Computed values

Crystal; Case; Method; ΔE vs. the undeformed cell [meV/atom]; Uniaxial stress (tension positive) [N/m]
Sb2SeTe2; sheet, +1% uniaxial strain along a shortest lattice vector; PBE; 0.564; 0.602